Simulation summary

We ran RPBE//r²SCAN+rVV10 on the reaction Zr-O-H* + SiMe3(NMe2) → Zr-O-SiMe3* + HNMe2 (next cycle's ligand exchange; following O-H* + ZrCl4 → O-ZrCl3* + HCl and then O-ZrCl3* + H2O → O-ZrCl2(OH)* + HCl and then O-ZrCl2(OH)* + H2O → O-ZrCl(OH)2* + HCl and then O-ZrCl(OH)2* + H2O → O-Zr(OH)3* + HCl; the grafted Zr is bonded to one O and one OH of the surface) on α-cristobalite SiO2(101) surface with 4.9 single silanol groups/nm² (slab area 1.63 nm² per cell) (remark: r2SCAN+rVV10 missed its lab check on barriers; the barrier may be largely the molecule's release from another site) and found that its reaction barrier with respect to the adsorbed initial state is 0.37 eV, its E_TS relative to the separated reactants is 0.64 eV, its activation barrier for the reverse reaction, starting from the adsorbed products is 1.11 eV and its overall activation energy (maximum energy increase from any state to any later state, including desorption) is 0.64 eV.

When the reaction SnCl2(g) + H* → SnHCl2* (insertion in a surface bond) at a surface Ge atom on (111) face of germanium capped with hydrogen atoms (periodic surface cell, 1.25 nm²) is calculated with HSE06-D3(BJ)//r²SCAN+rVV10 (remark: not checked against measurements), the energy barrier measured from the adsorbed state is 1.36 eV, the transition state energy with respect to the isolated reactants is 0.63 eV, the E_a,rev is 1.53 eV and the overall energy barrier (largest rise from any state to a later one) is 1.36 eV.

When the reaction N-H* + InMe3 → N-InMe2* + CH4 (first ligand exchange) on amorphous Si3N4 with 4.3 NH2 and 4.3 NH per nm² (slab area 1.16 nm² per cell) is calculated with r²SCAN+rVV10 (remark: this method missed its lab check on barriers; its edge-sharing tetrahedra may be unusually reactive; one patch of a glass that a learned potential made), the reaction barrier with respect to the adsorbed initial state is 1.15 eV, the E_TS relative to the separated reactants is -0.12 eV, the activation barrier for the reverse reaction, starting from the adsorbed products is 1.62 eV and the overall activation energy (maximum energy increase from any state to any later state, including desorption) is 1.15 eV.

We ran rev-vdW-DF2//r²SCAN+rVV10 on the etch step (*Si)2SiBr2 + Br2(g) → (*Si)SiBr3 + *SiBr (Br2 breaking the Si-Si back bond; once the site has reacted with 1 Br2) on dimer-reconstructed Si(100)-(2×1) surface with each dimer atom capped by one Br (1.18 nm^2 surface supercell) (remark: r2SCAN+rVV10 missed its lab check on barriers; a higher saddle may lie on the way; a lower path may exist; includes the strain of a crowded layer; one ligand starts as a bridge to another atom; other bonds change too; the saddle covers only a later part of the step) and found that its energy barrier from the adsorbed state is 1.40 eV, its TS energy relative to separated reactants is 1.10 eV and its overall barrier (largest rise from any state to a later one) is 1.40 eV.